{"formula": "monoclinic As2MoS", "sg": "C2/m", "xc": "r²SCAN", "electrons per atom (filled shells, Mo 4d)": 5.2, "band centre from the Fermi level (filled shells, Mo 4d) [eV]": -3.15, "electrons per atom (filled shells, As 4s)": 1.7, "band centre from the Fermi level (filled shells, As 4s) [eV]": -10.71, "electrons per atom (filled shells, As 4p)": 3.2, "band centre from the Fermi level (filled shells, As 4p) [eV]": -3.16}
{"formula": "monoclinic Ba2La3S6", "sg": "C2/m", "xc": "r2SCAN+rVV10", "electrons per atom (filled shells, Ba 5p)": 6.0, "band centre from the Fermi level (filled shells, Ba 5p) [eV]": -14.37, "electrons per atom (filled shells, La 5d)": 1.8, "electrons per atom (filled shells, La 4f)": 0.2, "band centre from the Fermi level (filled shells, La 4f) [eV]": -3.48, "electrons per atom (filled shells, S 3p)": 4.9}
{"formula": "tetragonal Mg2RuY2", "sg": "I4/mmm", "xc": "r²SCAN", "electrons per atom (filled shells, Y 4d)": 2.2, "band centre from the Fermi level (filled shells, Y 4d) [eV]": -1.75, "electrons per atom (filled shells, Ru 4d)": 7.5, "band centre from the Fermi level (filled shells, Ru 4d) [eV]": -1.87}
{"formula": "orthorhombic Nb3Ru2Ta3", "sg": "Immm", "xc": "r²SCAN", "electrons per atom (filled shells, Ta 5d)": 3.9, "band centre from the Fermi level (filled shells, Ta 5d) [eV]": -2.39, "electrons per atom (filled shells, Nb 4d)": 4.2, "band centre from the Fermi level (filled shells, Nb 4d) [eV]": -2.38, "electrons per atom (filled shells, Ru 4d)": 7.3, "band centre from the Fermi level (filled shells, Ru 4d) [eV]": -3.16}
{"formula": "hexagonal Ga3IrMg2", "sg": "P6_3/mmc", "xc": "r²SCAN", "electrons per atom (filled shells, Ir 5d)": 8.3, "band centre from the Fermi level (filled shells, Ir 5d) [eV]": -2.86, "electrons per atom (filled shells, Ga 4s)": 1.1, "band centre from the Fermi level (filled shells, Ga 4s) [eV]": -7.08, "electrons per atom (filled shells, Ga 4p)": 2.7, "band centre from the Fermi level (filled shells, Ga 4p) [eV]": -4.00}
{"formula": "TlHgNbBr6", "sg": "P-31c", "xc": "r2SCAN+rVV10", "electrons per atom (filled shells, Br 4p)": 5.3, "band centre from the valence band top (filled shells, Br 4p) [eV]": -3.23}
{"formula": "cubic Ga3PdSc", "sg": "Pm-3m", "xc": "r²SCAN", "electrons per atom (filled shells, Sc 3d)": 2.0, "band centre from the Fermi level (filled shells, Sc 3d) [eV]": -2.31, "electrons per atom (filled shells, Pd 4d)": 9.2, "band centre from the Fermi level (filled shells, Pd 4d) [eV]": -4.14, "electrons per atom (filled shells, Ga 4s)": 1.1, "band centre from the Fermi level (filled shells, Ga 4s) [eV]": -6.87}
{"formula": "tetragonal Ga4Ir2Ru", "sg": "I4/mmm", "xc": "r²SCAN", "electrons per atom (filled shells, Ga 4p)": 2.0, "band centre from the Fermi level (filled shells, Ga 4p) [eV]": -4.82}
{"formula": "Sr2Pd4Ge3P", "sg": "P-4m2", "xc": "r²SCAN", "electrons per atom (filled shells, Pd 4d)": 9.3, "band centre from the Fermi level (filled shells, Pd 4d) [eV]": -3.60, "electrons per atom (filled shells, Ge 4s)": 1.6, "band centre from the Fermi level (filled shells, Ge 4s) [eV]": -8.71, "electrons per atom (filled shells, Ge 4p)": 3.0, "band centre from the Fermi level (filled shells, Ge 4p) [eV]": -3.06}
{"formula": "tetragonal CeLaO2Te", "sg": "I4mm", "xc": "r²SCAN", "electrons per atom (filled shells, Ce 4f)": 1.2, "band centre from the valence band top (filled shells, Ce 4f) [eV]": -0.48, "electrons per atom (filled shells, O 2p)": 4.7, "band centre from the valence band top (filled shells, O 2p) [eV]": -4.70, "electrons per atom (filled shells, Te 5s)": 1.7, "band centre from the valence band top (filled shells, Te 5s) [eV]": -11.24}
{"formula": "monoclinic Co2Ni", "sg": "C2/m", "xc": "r²SCAN", "electrons per atom (filled shells, Co 3d)": 7.8, "band centre from the Fermi level (filled shells, Co 3d) [eV]": -2.82, "electrons per atom (filled shells, Ni 3d)": 8.8, "band centre from the Fermi level (filled shells, Ni 3d) [eV]": -2.51}
{"formula": "trigonal BiO6SbTe", "sg": "P-31c", "xc": "r²SCAN", "electrons per atom (filled shells, Bi 6s)": 1.9, "band centre from the valence band top (filled shells, Bi 6s) [eV]": -9.59, "electrons per atom (filled shells, Bi 6p)": 1.2, "band centre from the valence band top (filled shells, Bi 6p) [eV]": -5.17, "electrons per atom (filled shells, Sb 5s)": 0.7, "band centre from the valence band top (filled shells, Sb 5s) [eV]": -9.38}
{"formula": "monoclinic CuPt3Sn", "sg": "C2/c", "xc": "r²SCAN", "electrons per atom (filled shells, Pt 5d)": 9.1, "band centre from the Fermi level (filled shells, Pt 5d) [eV]": -3.31, "electrons per atom (filled shells, Cu 3d)": 9.7, "band centre from the Fermi level (filled shells, Cu 3d) [eV]": -2.56, "electrons per atom (filled shells, Sn 5s)": 1.3, "band centre from the Fermi level (filled shells, Sn 5s) [eV]": -8.82}
{"formula": "SbNS", "sg": "P21/c", "xc": "r2SCAN+rVV10", "electrons per atom (filled shells, S 3p)": 4.5, "band centre from the valence band top (filled shells, S 3p) [eV]": -2.67}
{"formula": "monoclinic CaMg9Pd3", "sg": "C2/m", "xc": "r²SCAN", "electrons per atom (filled shells, Pd 4d)": 9.7, "band centre from the Fermi level (filled shells, Pd 4d) [eV]": -3.13}
{"formula": "monoclinic Ac2K3Te6Y", "sg": "C2/m", "xc": "r2SCAN+rVV10", "electrons per atom (filled shells, Te 5s)": 1.7, "band centre from the valence band top (filled shells, Te 5s) [eV]": -9.64, "electrons per atom (filled shells, Te 5p)": 4.8, "band centre from the valence band top (filled shells, Te 5p) [eV]": -1.25}